1. BAl4PSb2As2 (Pm): PBEsol energy of mixing from BAl4PSb4 and BAl4PAs4 in the R3m structure 21.73 meV/atom